* HfO2: the (−111) surface of monoclinic HfO2 with 1 Cl, 1 O and 3 H added, structure e997e5: DFT (r2SCAN) energy change from the start -0.07 eV
* Si: the Si(001) surface with 3 O added, structure 083e39: PBEsol energy change from the start -4.62 eV